Simulation summary

[PET-MAD-S 1.6 (machine-learned potential)] ordered NaMg₀.₅Zn₀.₅As (#115): compression modulus = 41 GPa